Simulation summary

| Compound | Case | Functional | Remark | Result |
|---|---|---|---|---|
| RuCp2 adsorbed on GaAs(110), with one OH on each top Ga and one H on each top As | molecular adsorbate, areal density 0.74 nm⁻² | ωB97M-V//r2SCAN+rVV10 | not checked against measurements; the surface is metastable, as it has a lower form | electronic adsorption energy ΔE_ads, exothermic negative -0.69 eV |
| SiH4 adsorbed on Ni/Si-terminated NiSi(111) precovered with 1.9 dmap per nm² | 1.54 nm² cell, dmap: 1-dimethylamino-2-propoxide | optB88-vdW//rev-vdW-DF2 | the same calculation in rev-vdW-DF2 missed its lab check on clean surfaces; an adsorbed state may be short-lived; the layer has a lower arrangement that the search missed | adsorbate binding energy (negative = attractive) -0.40 eV |
| Si(100)-(2×1) with one Br on each dimer atom and adsorbed NH2 | molecular adsorbate, areal density 0.85 nm⁻² | HSE06-D3//r2SCAN+rVV10 | not checked against measurements; at best metastable, as a reacted form is lower in r2SCAN+rVV10; a bond of the surface opens | electronic adsorption energy ΔE_ads, exothermic negative -1.54 eV |
| WOF4 adsorbed on Si-terminated tetragonal WSi2(112) precovered with 18.5 W per nm² | 1.24 nm² cell | optB88-vdW//rev-vdW-DF2 | the same calculation in rev-vdW-DF2 missed its lab check on clean surfaces; an adsorbed state may be short-lived; it may split as it lands; the layer is metastable | adsorbate binding energy (negative = attractive) -5.48 eV |
| Ru(acac)2(CO)2 adsorbed on Ru(0001) precovered with 4.4 C2H5 per nm² | 1.59 nm² cell, acac: acetylacetonate | rev-vdW-DF2 | this method missed its lab check on clean surfaces; the layer rearranges into a higher form than its reference, and a lower one may exist; the search may have missed a lower arrangement of the layer | adsorbate binding energy (negative = attractive) -1.41 eV; adsorption energy difference from the bare surface (positive if weaker) 1.47 eV |
| IrO3 adsorbed on Ir(100) | - | optB88-vdW//rev-vdW-DF2 | the same calculation in rev-vdW-DF2 missed its lab check; some starts fell apart, so it may be short-lived | adsorbate binding energy (negative = attractive) -3.90 eV; E_form (ref. Ir(s), H2O(g), H2(g)) 2.41 eV |
| HCHO/Ni2Al3(10-11) (Al-terminated) | - | rev-vdW-DF2 | this method missed its lab check | adsorbate binding energy (negative = attractive) -2.61 eV; energy of formation from CH4(g), H2O(g) and H2(g) -0.27 eV |
| SiH3CH3 adsorbed on the CH3-precovered Si-terminated NbSi2(10-12) surface (7.8 CH3/nm²) | in-plane cell area 1.53 nm² | optB88-vdW//rev-vdW-DF2 | the same calculation in rev-vdW-DF2 missed its lab check on clean surfaces; the surface itself rearranges; may include a further rebuilding of the surface | adsorbate binding energy (negative = attractive) -0.39 eV |
| MoCl4 on Mo(321) with 12.6 preadsorbed NH per nm² | in-plane cell area 1.11 nm² | optB88-vdW//rev-vdW-DF2 | the same calculation in rev-vdW-DF2 missed its lab check on clean surfaces; it may split as it lands | adsorbate binding energy (negative = attractive) -4.73 eV |
| CH2CCH2/NiAl(100) (Al-terminated) | - | optB88-vdW//rev-vdW-DF2 | the same calculation in rev-vdW-DF2 missed its lab check | adsorbate binding energy (negative = attractive) -2.85 eV; ΔE_form (ref. CH4(g) and H2(g)) 1.80 eV |
| NF3 adsorption on GaN(0001) covered by OH on 0.75 and H2O on 0.25 of the top Ga atoms | molecular adsorbate, areal density 0.95 nm⁻² | RPBE-D3//r2SCAN+rVV10 | not checked against measurements; the slab has an unscreened polarization field; the surface is metastable, as it has a lower form; at best metastable, as a reacted form is lower in r2SCAN+rVV10 | electronic adsorption energy ΔE_ads, exothermic negative -0.11 eV |
| NF3 adsorbed on hydroxylated wurtzite ZnO(0001), with 5.6 bridging OH per nm² | coverage 0.92 per nm², intact | RPBE-D3//r2SCAN+rVV10 | not checked against measurements; the slab has an unscreened polarization field; at best metastable, as a reacted form is lower in r2SCAN+rVV10 | electronic adsorption energy ΔE_ads, exothermic negative -0.15 eV |
| Sn(NMe2)4 adsorbed on bare In0.5Ga0.5As(110) | molecular adsorbate, areal density 0.51 nm⁻² | HSE06-D3//r2SCAN+rVV10 | the same calculation in r2SCAN+rVV10 missed its lab check; partly dissociated, with a bond stretched by over 18%; the alloy is an ordered stand-in | electronic adsorption energy ΔE_ads, exothermic negative -2.42 eV |
| ZrCl4/TiO2-terminated tetragonal SrTiO3(001) (clean) | molecular adsorbate, areal density 0.83 nm⁻² | RPBE-D3//r2SCAN+rVV10 | not checked against measurements; the real surface's reconstruction is left out | electronic adsorption energy ΔE_ads, exothermic negative -4.11 eV |
| GaEt3 adsorbed on fluorinated bixbyite In2O3(111), with 3.4 bridging F per nm² | coverage 0.56 per nm², intact | HSE06-D3//r2SCAN+rVV10 | not checked against measurements; at best metastable, as a reacted form is lower in r2SCAN+rVV10 | electronic adsorption energy ΔE_ads, exothermic negative -1.45 eV |
| TiCl4 coadsorbed with a pre-existing CH3 adlayer (8.8 per nm²) on Si-terminated C54-TiSi2(111) | in-plane cell area 1.36 nm² | r2SCAN+rVV10//rev-vdW-DF2 | the same calculation in rev-vdW-DF2 missed its lab check on clean surfaces; the surface itself rearranges; an adsorbed state may be short-lived; may include a further rebuilding of the surface | adsorbate binding energy (negative = attractive) -0.58 eV |